compound & system & method & remark & result \\
\hline
perovskite SrTiO$_{3}$ supercell of 8 formula units with 1 Ti replaced by Sc and 1 H added interstitially & most favorable arrangement found, cell and ions relaxed, space group P1, pseudo-cubic axes with a ≤ b ≤ c, monodomain fixed-strain response at 0 K & PBEsol & the same calculation in r2SCAN+rVV10 missed its lab check; a very soft mode makes the permittivity uncertain along one axis; the cell is polar, so this may be a frozen ferroelectric's response; its symmetry isn't settled; omits the quantum motion that keeps real SrTiO3 non-polar & avg. static dielectric constant κ 251; total (electronic + ionic) dielectric constant along a 142; static dielectric tensor component ε$_{bb}$ 550; c-axis static dielectric constant 59.6 \\
polar orthorhombic (Pca21) ZrO2 with Se on 6.25% of the anion sites & fully relaxed Zr$_{32}$O$_{60}$Se$_{4}$ supercell & r2SCAN+rVV10 & - & average clamped static dielectric constant 28.7; κ along the long axis a (static, fixed strain) 24.8; clamped static relative permittivity along b 27.2; clamped static relative permittivity along the polar axis c 34.0 \\
Sr$_{4}$Ti$_{3}$O$_{10}$ (Ruddlesden-Popper) & (001) film clamped to the lattice of SrMoO3, space group Aea2, the ideal Ruddlesden-Popper cell's axes a ≤ b, single domain at 0 K and fixed strain & PBEsol & the same calculation in r2SCAN+rVV10 missed its lab check; the cell is polar, so this may be a frozen ferroelectric's response & avg. static dielectric constant κ 76.7; static dielectric constant perpendicular to the film 31.8; total (electronic + ionic) dielectric constant along a 99.2; static dielectric tensor component ε$_{bb}$ 99.2; c-axis static dielectric constant 31.8 \\
monoclinic Hf$_{0.5}$Zr$_{0.5}$O$_{2}$ (P21/c) alloyed with Ti at 6.25% of the metal sites & film constrained in plane to the (001) net of the polar phase, biaxially strained by 0%, own lowest-energy orientation, alloy modeled by one Hf$_{15}$Zr$_{15}$Ti$_{2}$O$_{64}$ SQS & PBEsol & not checked against measurements & average clamped static dielectric constant 20.7; static κ normal to the film at fixed strain, long axis out-of-plane, 2-fold axis in-plane 16.9; ε$_{∞}$ (mean) 5.29; smallest eigenvalue of the static ε$_{r}$ tensor at zero strain change 16.4; intermediate principal static κ at fixed strain 22.3; highest principal static k value at fixed strain 23.3 \\
vacancy-compensated B-doped Pca2₁ ZrO$_{2}$, B on 6.25% of cation sites and vacancies on 1.56% of O sites & fully relaxed, single Zr$_{30}$B$_{2}$O$_{63}$ SQS & r2SCAN+rVV10 & - & average clamped static dielectric constant 23.7; κ along the long axis a (static, fixed strain) 20.5; clamped static relative permittivity along b 24.0; clamped static relative permittivity along the polar axis c 26.6 \\
perovskite BaSnO3 & (110) film at -2% biaxial strain, space group Imma, pseudocubic axes a ≤ b, single domain at 0 K and fixed strain & LDA & not checked against measurements; functionals give different space groups & avg. static dielectric constant κ 17.8; static dielectric constant perpendicular to the film 18.5; total (electronic + ionic) dielectric constant along a 18.3; static dielectric tensor component ε$_{bb}$ 18.3; c-axis static dielectric constant 16.6 \\
ZrO$_{2}$ in the monoclinic P21/c phase, Ga substituting on 12.5% of cation sites and F on 6.25% of anion sites & fully relaxed, single Zr$_{28}$Ga$_{4}$O$_{60}$F$_{4}$ SQS & HSE06 & - & average clamped static dielectric constant 18.4; smallest eigenvalue of the static ε$_{r}$ tensor at zero strain change 16.4; intermediate principal static κ at fixed strain 19.1; highest principal static k value at fixed strain 19.7 \\
m-phase HfO$_{2}$ (P21/c) containing yttrium at 3.12% and niobium at 3.12% of all cations & fully relaxed, single Hf$_{30}$YNbO$_{64}$ SQS & r2SCAN+rVV10 & - & average clamped static dielectric constant 17.8; smallest eigenvalue of the static ε$_{r}$ tensor at zero strain change 14.4; intermediate principal static κ at fixed strain 18.6; highest principal static k value at fixed strain 20.3 \\
Al-substituted m-phase Hf$_{0.5}$Zr$_{0.5}$O$_{2}$ (P21/c) with an Al cation fraction of 6.25% and a compensating O-vacancy fraction of 1.56% & film constrained in plane to the (001) net of the polar phase, biaxially strained by -2%, own lowest-energy orientation, alloy modeled by one Hf$_{15}$Zr$_{15}$Al$_{2}$O$_{63}$ SQS & PBEsol & not checked against measurements & average clamped static dielectric constant 19.4; static κ normal to the film at fixed strain, long axis out-of-plane, 2-fold axis in-plane 17.0; ε$_{∞}$ (mean) 5.06; smallest eigenvalue of the static ε$_{r}$ tensor at zero strain change 15.8; intermediate principal static κ at fixed strain 20.0; highest principal static k value at fixed strain 22.4 \\
ZrO$_{2}$ in the monoclinic P21/c phase, Al substituting on 3.12% of cation sites and F on 1.56% of anion sites & fully relaxed, single Zr$_{31}$AlO$_{63}$F SQS & PBEsol & - & average clamped static dielectric constant 20.3; smallest eigenvalue of the static ε$_{r}$ tensor at zero strain change 16.8; intermediate principal static κ at fixed strain 21.4; highest principal static k value at fixed strain 22.7 \\
monoclinic (P21/c) Hf0.5Zr0.5O2 with Gd on 6.25% of the cation sites and compensating vacancies on 1.56% of the O sites & clamped to the polar phase's (001) plane at -2% biaxial strain, in its own lowest orientation, one quasi-random Hf15Zr15Gd2O63 cell & LDA & not checked against measurements & average clamped static dielectric constant 17.4; static κ normal to the film at fixed strain, long axis out-of-plane, 2-fold axis in-plane 15.1; ε$_{∞}$ (mean) 5.10; smallest eigenvalue of the static ε$_{r}$ tensor at zero strain change 14.9; intermediate principal static κ at fixed strain 18.1; highest principal static k value at fixed strain 19.2 \\
polar orthorhombic HfO$_{2}$ (space group Pca2₁) & (001) film, equibiaxial strain +2% (tensile positive) & LDA & not checked against measurements & average clamped static dielectric constant 23.2; static dielectric constant perpendicular to the film plane at constant strain 22.4; ε$_{∞}$ (mean) 5.16; κ along the long axis a (static, fixed strain) 20.5; clamped static relative permittivity along b 26.6; clamped static relative permittivity along the polar axis c 22.4 \\
ZrO$_{2}$ in the monoclinic P21/c structure with 1.56% O-site vacancies, uncompensated & pseudomorphic to the polar phase's (001) plane biaxially strained by 0%, adopting its own minimum-energy orientation, Zr$_{32}$O$_{63}$ cell & PBEsol & not checked against measurements & average clamped static dielectric constant 20.7; static κ normal to the film at fixed strain, long axis out-of-plane, 2-fold axis in-plane 16.9; ε$_{∞}$ (mean) 5.57; smallest eigenvalue of the static ε$_{r}$ tensor at zero strain change 16.7; intermediate principal static κ at fixed strain 22.1; highest principal static k value at fixed strain 23.4 \\
Zr-alloyed SrTiO$_{3}$ perovskite with 1 Zr on the Ti sublattice per 4 formula units & epitaxial (110) film, -2% misfit strain, single-domain P1 phase, pseudocubic frame with a ≤ b, at 0 K and constant strain & r2SCAN+rVV10 with PBEsol's Born charges and ε∞ & this method missed its lab check; for one orientation of the dopants; the cell is polar, so this may be a frozen ferroelectric's response; omits the quantum motion that keeps real SrTiO3 non-polar & avg. static dielectric constant κ 136; static dielectric constant perpendicular to the film 64.9; total (electronic + ionic) dielectric constant along a 83.2; static dielectric tensor component ε$_{bb}$ 81.8; c-axis static dielectric constant 243 \\
rutile (100) TiO$_{2}$/HfO$_{2}$ SL & 3 and 3 cation planes in turn, stress-free, space group P2, the ideal rutile cell's axes, single domain at 0 K and fixed strain & LDA & the same calculation in r2SCAN+rVV10 missed its lab check; the cell is polar, so this may be a frozen ferroelectric's response; undoped rutile TiO2 comes out much too soft & avg. static dielectric constant κ 40.7; static permittivity ε$_{⊥}$ perpendicular to the layers 37.9; total (electronic + ionic) dielectric constant along a 37.9; static dielectric tensor component ε$_{bb}$ 45.3; c-axis static dielectric constant 39.0 \\
tetragonal (P42/nmc) HfO$_{2}$ co-doped with La on 6.25% and Si on 3.12% of the cation sites, with compensating vacancies on 1.56% of the O sites & fully relaxed, single Hf$_{29}$La$_{2}$SiO$_{63}$ SQS & LDA & the same calculation in r2SCAN+rVV10 missed its lab check; the tetragonal cell is distorted, and is tetragonal only on average; the cell is held, and may deform if free; linear only in small fields; functionals disagree widely & average clamped static dielectric constant 33.0; smallest eigenvalue of the static ε$_{r}$ tensor at zero strain change 26.1; intermediate principal static κ at fixed strain 28.9; highest principal static k value at fixed strain 43.9 \\
perovskite-type SrHfO$_{3}$ co-doped on the Hf sublattice with 1 Al and 1 Nb per 8 formula units & lowest arrangement found, stress-free, space group P-1, pseudocubic axes a ≤ b ≤ c, single domain at 0 K and fixed strain & LDA & the same calculation in r2SCAN+rVV10 missed its lab check & avg. static dielectric constant κ 38.9; total (electronic + ionic) dielectric constant along a 36.9; static dielectric tensor component ε$_{bb}$ 40.5; c-axis static dielectric constant 39.4 \\
Sn-doped rutile TiO$_{2}$ (1 Sn replacing Ti in 8 formula units) & monodomain epitaxial (001) film, misfit strain 0%, C2/m symmetry, a ≤ b in the ideal rutile setting, at 0 K and constant strain & LDA & the same calculation in r2SCAN+rVV10 missed its lab check; undoped rutile TiO2 comes out much too soft & avg. static dielectric constant κ 338; static dielectric constant perpendicular to the film 195; total (electronic + ionic) dielectric constant along a 409; static dielectric tensor component ε$_{bb}$ 409; c-axis static dielectric constant 195 \\
monoclinic (P21/c) ZrO2 with Ge on 6.25% of the cation sites and uncompensated vacancies on 1.56% of the O sites & stress-free, one quasi-random Zr30Ge2O63 cell & r2SCAN+rVV10 & not checked against measurements & average clamped static dielectric constant 19.5; ε$_{∞}$ (mean) 4.90; smallest eigenvalue of the static ε$_{r}$ tensor at zero strain change 16.5; intermediate principal static κ at fixed strain 20.0; highest principal static k value at fixed strain 21.9 \\
vacancy-compensated Fe-doped Pca2₁ Hf$_{0.5}$Zr$_{0.5}$O$_{2}$, Fe on 12.5% of cation sites and vacancies on 3.12% of O sites & fully relaxed, single Hf$_{14}$Zr$_{14}$Fe$_{4}$O$_{62}$ SQS & r2SCAN+rVV10 & - & average clamped static dielectric constant 24.9; κ along the long axis a (static, fixed strain) 21.0; clamped static relative permittivity along b 24.8; clamped static relative permittivity along the polar axis c 29.0 \\
Pca2_1 HfO$_{2}$:(Gd,Si) with 12.5% Gd and 6.25% Si on the cation sublattice and 3.12% charge-compensating V_O on the O sublattice & fully relaxed, single Hf$_{26}$Gd$_{4}$Si$_{2}$O$_{62}$ SQS & PBEsol & the polar phase is strongly distorted; functionals disagree widely & average clamped static dielectric constant 42.8; κ along the long axis a (static, fixed strain) 20.7; clamped static relative permittivity along b 41.2; clamped static relative permittivity along the polar axis c 66.6 \\
vacancy-compensated Cr-doped Pca2₁ Hf$_{0.5}$Zr$_{0.5}$O$_{2}$, Cr on 18.8% of cation sites and vacancies on 4.69% of O sites & fully relaxed, single Hf$_{13}$Zr$_{13}$Cr$_{6}$O$_{61}$ SQS & PBEsol & - & average clamped static dielectric constant 24.2; κ along the long axis a (static, fixed strain) 21.2; clamped static relative permittivity along b 25.1; clamped static relative permittivity along the polar axis c 26.4 \\
tetragonal (P42/nmc) Hf0.5Zr0.5O2 with Ca on 6.25% of the cation sites and compensating vacancies on 3.12% of the O sites & clamped to the polar phase's (001) plane at -2% biaxial strain, in its own lowest orientation, one quasi-random Hf15Zr15Ca2O62 cell & PBEsol & the same calculation in r2SCAN+rVV10 missed its lab check; the tetragonal cell is distorted, and is tetragonal only on average & average clamped static dielectric constant 30.4; out-of-plane static dielectric constant at fixed strain, with the fourfold axis along the film normal 25.7; smallest eigenvalue of the static ε$_{r}$ tensor at zero strain change 24.7; intermediate principal static κ at fixed strain 28.5; highest principal static k value at fixed strain 38.0 \\
rutile TiO2 with 1 Er for Ti and 1 F for O in 8 formula units & lowest arrangement found, stress-free, space group Cm, the ideal rutile cell's axes a ≤ b, single domain at 0 K and fixed strain & LDA & the same calculation in r2SCAN+rVV10 missed its lab check; a very soft mode makes the permittivity uncertain along one axis; the cell is polar, so this may be a frozen ferroelectric's response; undoped rutile TiO2 comes out much too soft & avg. static dielectric constant κ 115; total (electronic + ionic) dielectric constant along a 135; static dielectric tensor component ε$_{bb}$ 135; c-axis static dielectric constant 73.3 \\